Compound & Symmetry & Case & Theory & A(¹³C) principal value (smallest in magnitude) [MHz] & Middle principal component of the carbon-13 HFC tensor (ordered by magnitude) [MHz] & Largest-magnitude principal value of the ¹³C hyperfine tensor [MHz] & Core-polarization correction to the ¹³C Fermi-contact hyperfine coupling [MHz] \\
\hline
4H-SiC & P6$_3$mc, #186 & nearest-neighbor P$_{Si}$–V$_{C}$ pair, 4H polytype, charge 0, spin 1/2, on the quasi-cubic site of C and the quasi-cubic site of Si, about Cs symmetry, nucleus: C with 4 Si at 1.87 to 1.89 Å, 1.89 Å from the atom with the most spin & DFT-HSE06 & 16.2 & 17.1 & 28.1 & -3.20 \\